Calculated properties

SnSiO4 (space group Cmmm), (010) surface, 9.8 Å film; HSE06@PBE; valence band maximum below the vacuum level: 8.33 eV
AlInPAs (space group P3m1, #156), (11-20)-oriented surface, film 6.2 angstroms in thickness; rev-vdW-DF2; valence band maximum below the vacuum level: 5.45 eV
demicheleite-(I) (BiSI) (space group Pnma), (010) surface, 8.3 Å film; LAK; valence band maximum below the vacuum level: 6.31 eV [experiment: BiSI (Pnma): ionisation energy 6.1 eV (approximate; BiOI contamination observed on sample surface)]
GaSe, sheet; HSE06@PBE; valence band maximum below the vacuum level: 6.14 eV
LuTaO4 (space group P2/c), (001) surface, 7.9 Å film; GGA-PBE; valence band maximum below the vacuum level: 6.31 eV
ZrS$_2$, neutral Zr vacancy in a sheet, 36-site supercell; GGA-PBE; valence band maximum below the vacuum level: 6.35 eV
TiSiC$_2$ (space group P6$_3$mc, #186), (10-10)-oriented surface, film 14.0 angstroms in thickness; GGA-PBEsol; valence band maximum below the vacuum level: 4.90 eV
Sb$_6$SSe$_4$Te$_4$ (space group Cm, #8), sheet, 2-layer; HSE06@PBE (remark: doubtful); valence band maximum below the vacuum level: 5.40 eV